Calculated properties

Q: What does r²SCAN+rVV10//rev-vdW-DF2 give for the reaction Mo(CH2CHCH2)(Cp)* → Mo(Cp)* + CH2CHCH2* on Mo(111) (remark: the same calculation in rev-vdW-DF2 missed its lab check; the barrier may be too low, as DFT didn't follow the whole path)?
A: The Ea from the adsorbed reactant is 0.28 eV.

Q: What does RPBE//rev-vdW-DF2 give for the reaction RuCp(CO)2* → Ru(CO)2* + (Cp)* on Ru(0001) (remark: a much lower path may exist; DFT didn't follow the whole path)?
A: The Ea from the adsorbed reactant is 1.23 eV.